First-principles data

an adlayer of BH on Ru(10-11), 0.93 nm² cell; rev-vdW-DF2; work function (17.3 per nm²) 4.96 eV; mean Bader charge per adsorbate (17.3 per nm²) 0.01 e; work function (22.7 per nm²) 4.51 eV; mean Bader charge per adsorbate (22.7 per nm²) 0.03 e; work function (23.8 per nm²) 4.28 eV; mean Bader charge per adsorbate (23.8 per nm²) 0.04 e